Calculated properties

1. Zr2WRu3Si3 (space group #38): SG4 density of states within about 0.2 eV of the Fermi energy 0.571 states/eV per atom
2. Ag2Zn3In3 (space group #155): HSE06 hybrid DFT lowest optical phonon frequency at Γ (imaginary shown as negative) 14.99 cm⁻¹